{"formula": "trigonal Ca₂PbF₆", "sg": "P3̄m1, #164", "case": "+0.5% biaxial strain in the (11-20) plane", "xc": "DFT-PBE", "calculated smallest direct gap [eV]": 5.030}
{"formula": "orthorhombic SnWO₅", "sg": "Pmn2₁, #31", "xc": "DFT-PBE", "mean electron effective mass [electron masses]": 0.65}